CoPtPb8 (C222) | N12 | mean density of states in a window of roughly ±0.2 eV centred on EF: 0.610 states/eV per atom
TlNa2Bi intermetallic (No. 59) | PBEsol (remark: doubtful: the k-points may have missed a band edge, or a crossing of bands) | calculated energy band gap: 0.3 eV
NiAuAgIn2 intermetallic (No. 156) | PET-OMat-S (machine-learned potential) | V/N: 20 Å3/atom
CoPd2PtTe6 (cobalt palladium platinum telluride) (No. 148) | MGGAC | calculated energy band gap: 0.0 eV
MgMnF6 (magnesium manganese fluoride) (No. 225), all spins aligned parallel | PBEsol | largest atomic spin magnetic moment: 2.314 Bohr magnetons
Y4LuP5 (yttrium lutetium phosphide) (No. 87), +3% (001) biaxial strain | LAK | mean density of states in a window of roughly ±0.2 eV centred on EF: 0.035 states/eV per atom
HfZrGeO6 (P3m1) | HSEsol | calculated energy band gap: 3.6 eV
MnAuIn intermetallic (No. 107) | PBEsol | c12: 72.00 GPa | c13: 86.12 GPa | c33: 114.2 GPa | c44: 40.48 GPa | largest atomic spin magnetic moment: 3.499 Bohr magnetons | orbital magnetic moment μL of the most magnetic species: 0.000 Bohr magnetons
Ca2NbN3 (calcium niobium nitride) (No. 15) | B1WC | calculated energy band gap: 3.4 eV
PbFI, sheet | GW (G₀W₀@r2SCAN) | calculated minimum direct energy gap: 4.452 eV
PbMgSn2S4 (lead magnesium tin sulfide) (No. 65), keeping the PbMgSn2Se4 lattice | r²SCAN | K0: 38 GPa
Ru4NiGe5 (ruthenium nickel germanide) (No. 12) | PBEsol | Debye temperature from elastic constants: 275.4 K
Fe2Rh2Pd3 intermetallic (No. 160) | MACE-MPA-0 (machine-learned potential) | c44: 64.96 GPa | ν_VRH: 0.310 | polycrystalline P-wave velocity: 5.139 km/s | polycrystalline transverse sound velocity: 2.699 km/s | Debye temperature from elastic constants: 369.8 K
AlSi4Mo5 (No. 123) | PET-OMAD-S (machine-learned potential) (remark: without LO-TO splitting) | ω_max(Γ): 325 cm-1
RuCo4NiGa2 intermetallic (No. 166) | SevenNet-l3i5 (machine-learned potential) | V/N: 12 Å3/atom
SrPdO3 (strontium palladium oxide) (No. 194) | M11 | calculated energy band gap: 8.4 eV
KInS2 (potassium indium sulfide) (No. 33), +2% equibiaxial strain in (100), other strain components zero | revPBE0 | calculated minimum direct energy gap: 3.776 eV
CuNbO3 (copper niobium oxide) (No. 12) | SevenNet-l3i5 (machine-learned potential) | G_VRH: 23.58 GPa | E_VRH: 62.27 GPa | ν_VRH: 0.320 | polycrystalline P-wave velocity: 4.407 km/s | polycrystalline transverse sound velocity: 2.267 km/s | Debye temperature from elastic constants: 307.9 K
Si2H6O2S (No. 63) | DD-r2SCANH | calculated minimum direct energy gap: 6.739 eV
LaCoIn5 intermetallic (No. 123), under +2.25% shear between [100] and [001] | PBEsol+DMFT | long-time d-shell moment in the paramagnet (maximum over sites): 0.157 Bohr magnetons | maximum equal-time d-shell moment: 1.414 Bohr magnetons | m*/m_band: 1.203
Sr2PtAl intermetallic (No. 160), +1.2% (0001) biaxial strain | r²SCAN | lattice constant a: 4.387 Å | length of lattice vector c: 24.88 Å | D_calc: 4.773 g/cm3 | mean distance to the closest neighbouring atom: 2.921 Å | d_min(Al–first shell): 2.533 Å | longest Al–neighbour distance in the first coordination sphere: 2.533 Å
ordered Ba0.25Ca0.75Se (No. 65), keeping the BaCa3S4 lattice | r²SCAN | Debye temperature from elastic constants: 322.8 K
Hf7P3 (hafnium phosphide) (No. 186) | PBEsol | V/N: 18 Å3/atom
CH2ClI (No. 33), P = 4 GPa | TASK (remark: doubtful) | me*: 1.42 m0